DFT results

## orthorhombic ScSi(010)/orthorhombic Rb2ZnCl4(001)
r2SCAN+rVV10 with HSE06 band edges results
remark: this method failed a lab check: a barrier's change between two metals on one substrate
barrier height Φ_Bn: -0.01 eV
barrier height Φ_Bp: 5.97 eV